Simulation summary

Crystal; Symmetry; System; Functional; Remark; Bulk modulus [GPa]; measured
ordered AlP0.375As0.625; No. 6; -; PBEsol; -; 78; -
Fe2Li2CS; No. 99; -; MACE-MPA-0 (machine-learned potential); -; 60; -
W4TaHf; No. 216; -; SevenNet-l3i5 (machine-learned potential); -; 242; -
MnPtNi2; Cmmm; -; MACE-MPA-0 (machine-learned potential); not the ground state; 197; -
Al2Sc; No. 227; in the DyAl2 lattice; PBEsol; -; 59; -
HfTi3CN3; No. 160; -; PET-OMAD-S (machine-learned potential); -; 250; -
TaRbCs2Se8; No. 121; -; r2SCAN; -; 15; -
CuNa2Ge2O6; No. 14; -; SevenNet-0 (machine-learned potential); -; 36; -
GeTi2O6; No. 5; -; SevenNet-l3i5 (machine-learned potential); -; 15; -
Si; Pm-3m; -; r2SCAN+D4; -; 107; Si (diamond, Fd-3m): bulk modulus = 99 GPa
Ga2CoFe3V2; No. 160; -; MACE-MPA-0 (machine-learned potential); -; 196; -
Al2PAs; R3m; -; PBE; -; 75; -